Calculated properties

| formula | system | method | remark | result |
|---|---|---|---|---|
| amorphous Ga-Zn mixed oxide with a molar Ga-to-Zn ratio of 1:2 | O atom (bonded to 2 Ga and 1 Zn; 3.54 Å from the defect) at interstitial H (charge -1; as a hydroxyl; nearest metals Zn at 2.5 Å, Zn at 2.6 Å, Ga at 2.7 Å, Zn at 2.7 Å and Ga at 2.7 Å) | HSE06 on r2SCAN geometries | such values missed their lab check; a learned potential made the glass; metals trap two of the electrons, and in HSE06 such forms are almost never as stable as charge +1; includes a lasting rearrangement of the glass | ¹⁷O quadrupole coupling constant (C_Q) 5.01 MHz |
| amorphous In-Zn oxide (In:Zn = 5:1) | O atom (bonded to 4 In at 2.12 to 2.38 Å), defect-free, quenched sample 6 | r2SCAN with semicore states | such values missed their lab check; a learned potential made the glass | ¹⁷O quadrupole coupling constant (C_Q) -2.07 MHz |
| amorphous 1:3:2 indium-gallium-zinc oxide | O atom (bonded to 1 In, 1 Ga and 2 Zn; 2.51 Å from the defect) at an O vacancy (charge +2; the missing O was bonded to 2 Ga and 1 Zn; nearest metals Ga at 1.9 Å, Zn at 2.1 Å, Ga at 2.6 Å, Ga at 3.2 Å and Zn at 3.3 Å) | HSE06 on r2SCAN geometries | such values missed their lab check; a learned potential made the glass | ¹⁷O quadrupole coupling constant (C_Q) -2.34 MHz |
| amorphous Ga-Zn mixed oxide with a molar Ga-to-Zn ratio of 5:1 | O atom (bonded to 2 Ga and 1 Zn at 1.83 to 2.02 Å), pristine, quenched model 8 | LAK on r2SCAN geometries | such values missed their lab check; a learned potential made the glass | ¹⁷O quadrupole coupling constant (C_Q) 5.06 MHz |
| amorphous In-Zn oxide (In:Zn = 1:3) | O atom (bonded to 3 Zn; 3.32 Å from the defect) at interstitial H (charge +1; as a hydroxyl; nearest metals Zn at 2.4 Å, Zn at 2.5 Å, Zn at 2.7 Å, In at 2.8 Å and Zn at 3.0 Å) | LAK on r2SCAN geometries | such values missed their lab check; a learned potential made the glass | ¹⁷O quadrupole coupling constant (C_Q) 3.69 MHz |
| amorphous In-Ga mixed oxide with a molar In-to-Ga ratio of 1:2 | O atom (neighbours Ga at 1.86 Å (which has 4 O), Ga at 1.89 Å (5 O), In at 2.10 Å (5 O); 2.72 Å from the defect) at an O vacancy (charge 0; the missing O was bonded to 2 Ga; nearest metals Ga at 1.6 Å, Ga at 1.7 Å, Ga at 2.6 Å, In at 3.3 Å and In at 3.5 Å) | HSE06 on r2SCAN geometries | such values missed their lab check; a learned potential made the glass | ¹⁷O quadrupole coupling constant (C_Q) 5.64 MHz; η_Q 0.52 |
| amorphous In-Ga-Zn oxide (In:Ga:Zn = 10:1:1) | O atom (bonded to 3 In and 1 Zn; 2.81 Å from the defect) at an O vacancy holding one H (charge +1; as H on metal; the missing O was bonded to 3 In and 1 Ga; nearest metals Ga at 1.8 Å, In at 2.2 Å, In at 2.5 Å, In at 2.8 Å and In at 3.6 Å) | LAK on r2SCAN geometries | such values missed their lab check; a learned potential made the glass; the structure isn't a minimum in HSE06 | ¹⁷O quadrupole coupling constant (C_Q) 1.19 MHz |
| amorphous In-Ga mixed oxide with a molar In-to-Ga ratio of 3:1 | O atom (bonded to 3 In and 1 Ga; 3.37 Å from the defect) at an O vacancy holding one H (charge +1; as H on metal; the missing O was bonded to 3 In and 1 Ga; nearest metals Ga at 1.8 Å, In at 2.2 Å, In at 2.3 Å, In at 2.8 Å and Ga at 3.4 Å) | DFT (r2SCAN) | such values missed their lab check; a learned potential made the glass | ¹⁷O quadrupole coupling constant (C_Q) -3.22 MHz; η_Q 0.77 |
| amorphous In-Zn mixed oxide with a molar In-to-Zn ratio of 1:1 | O atom (bonded to 2 In and 1 Zn at 1.94 to 2.21 Å), pristine, quenched model 6 | LAK on r2SCAN geometries | such values missed their lab check; a learned potential made the glass | ¹⁷O quadrupole coupling constant (C_Q) 3.89 MHz |
| amorphous In-Ga oxide (In:Ga = 1:5) | O atom (bonded to 2 In and 1 Ga at 1.90 to 2.21 Å), defect-free, quenched sample 5 | r2SCAN with semicore states | such values missed their lab check; a learned potential made the glass; the sign means little, as η is near 1 | ¹⁷O quadrupole coupling constant (C_Q) 5.31 MHz |
| amorphous 1:1:2 indium-gallium-zinc oxide | O atom (bonded to 1 In, 1 Ga and 2 Zn at 1.86 to 2.39 Å), pristine, quenched model 7 | LAK on r2SCAN geometries | such values missed their lab check; a learned potential made the glass | ¹⁷O quadrupole coupling constant (C_Q) 2.57 MHz |
| amorphous 3:1:1 indium-gallium-zinc oxide | O atom (bonded to 2 In, 1 Ga and 1 Zn; 2.53 Å from the defect) at an O vacancy holding one H (charge -1; as H on metal; the missing O was bonded to 2 In and 2 Zn; nearest metals Zn at 1.7 Å, In at 1.9 Å, Zn at 2.2 Å, In at 2.4 Å and Zn at 3.3 Å) | DFT (r2SCAN) | such values missed their lab check; a learned potential made the glass; it may ionize in a larger cell; metals trap two of the electrons, and in HSE06 such forms are almost never as stable as charge +1 | ¹⁷O quadrupole coupling constant (C_Q) -1.26 MHz; η_Q 0.34 |
| amorphous In-Ga-Zn oxide (In:Ga:Zn = 2:1:2) | O atom (bonded to 2 In and 2 Zn; 3.01 Å from the defect) at an O vacancy (charge +2; the missing O was bonded to 1 In, 1 Ga and 2 Zn; nearest metals Ga at 2.1 Å, Zn at 2.4 Å, In at 2.6 Å, Zn at 2.8 Å and In at 3.1 Å) | LAK on r2SCAN geometries | such values missed their lab check; a learned potential made the glass; includes a lasting rearrangement of the glass | ¹⁷O quadrupole coupling constant (C_Q) 2.12 MHz |
| amorphous In-Ga-Zn oxide (In:Ga:Zn = 5:1:6) | O atom (bonded to 2 In and 2 Zn at 2.00 to 2.34 Å), defect-free, quenched sample 6 | r2SCAN with semicore states | such values missed their lab check; a learned potential made the glass; the sign means little, as η is near 1 | ¹⁷O quadrupole coupling constant (C_Q) -2.68 MHz |
| amorphous 2:3:1 indium-gallium-zinc oxide | O atom (bonded to 2 Ga and 1 Zn; 3.35 Å from the defect) at interstitial H (charge -1; as H on metal; nearest metals Zn at 1.7 Å, Ga at 2.0 Å, In at 2.2 Å, In at 2.3 Å and Zn at 2.9 Å) | HSE06 on r2SCAN geometries | such values missed their lab check; a learned potential made the glass; usually not the lowest form at this charge | ¹⁷O quadrupole coupling constant (C_Q) 4.86 MHz |
| amorphous In-Ga-Zn oxide (In:Ga:Zn = 4:1:1) | O atom (bonded to 3 In at 2.11 to 2.15 Å), defect-free, quenched sample 7 | LAK on r2SCAN geometries | such values missed their lab check; a learned potential made the glass | ¹⁷O quadrupole coupling constant (C_Q) 5.25 MHz |